Calculated properties

[HISS] oxygen interstitial near the heterointerface of an amorphous Al2O3 film on amorphous InGaZn4O7, 0.7 Å into the amorphous Al2O3 from interface 1, bonded to 1 Al + 3 Zn at charge +1, bonded to 1 Al + 1 Ga + 1 Zn at charge -2 (remark: one site in one model; a metastable level in HSE06; not converged with the cell's size; the same calculation in HSE06 missed its lab check): (-1/-2) charge transition level above the VBM of amorphous InGaZn4O7 = 1.43 eV
[HISS] Zn vacancy near the amorphous HfO2/amorphous InGaZn4O7 interface, 2.2 Å into the amorphous InGaZn4O7 from interface 1 (remark: one site in one model; the defect moves or rebonds away from this site; includes a wider rearrangement of the stack; a lower state of another sort isn't counted; the same calculation in HSE06 missed its lab check): (+2/+1) charge transition level above the VBM of amorphous InGaZn4O7 = 1.89 eV, (+1/-2) charge transition level above the VBM of amorphous InGaZn4O7 = 1.83 eV